First-principles data

With DFT (PBEsol), we obtain for Si diffusion along the coincidence interface of Rh(111) with β-Si$_{3}$N$_{4}$(0001) (25:3 supercell match, relative rotation 30°, with the strain (2% and 2%) applied to Si$_{3}$N$_{4}$) (remark: the same calculation in r2SCAN missed its lab check; an idealized interface) an energy of the substitutional Si above the most stable state of Si there of 0.00 eV, an energy of the pair of substitutional Si and a vacancy on Rh sites above the most stable state of Si there of 0.92 eV and an energy of the Si interstitial or interstitialcy above the most stable state of Si there of 0.97 eV. With RPBE, we obtain for Si diffusion in bulk hcp Ru (remark: the same calculation in r2SCAN missed its lab check) an energy of the substitutional Si above the most stable state of Si there of 0.00 eV and an energy of the pair of substitutional Si and a vacancy on Ru sites above the most stable state of Si there of 2.38 eV.